cesium rubidium tin bromide CsRbSn₂Br₆ (P4/mmm) by HSE06@PBE => theoretical energy band gap 1.05 eV
PbGe₂SiO₈ (C2), ε_[100] = +1%, uniaxial by HSEsol => theoretical energy band gap 3.18 eV
lithium carbide LiC (Immm) by GW (G0W0 from PBE) => theoretical energy band gap 5.42 eV
GaB₃N₂P₂ (Cm), under biaxial strain of -1% in the (001) plane by GFN1-xTB (tight binding) => theoretical energy band gap 0.00 eV
CdGeAs₂ (Aem2) by LDA => theoretical energy band gap 0.00 eV; vs lab value: CdGeAs2 (I-42d): band gap = 0.53 eV
fluorite-type CoSi2 (Fm-3m), -3% biaxial strain in the (001) plane by vdW-DF => theoretical energy band gap 0.00 eV
β-Ge₃N₄ (P6₃/m) by HSE06@PBE => theoretical energy band gap 3.63 eV
cadmium iodide CdI₂, sheet, biaxially strained in plane by -1.5% by PBEsol => theoretical energy band gap 2.34 eV